PBE predicts that CoCu3Al8 (space group #5) has an average of the 10 shortest interatomic distances from the Co site of 2.498 Å. PBE gives Co8GeSi7 (space group #6) an average of the 10 shortest interatomic distances from the Co site of 2.513 Å.